Calculated properties

- NaLaO2 (space group I41/amd): MACE-MPA-0 (machine-learned potential) average volume per atom 16.6 Å^3/atom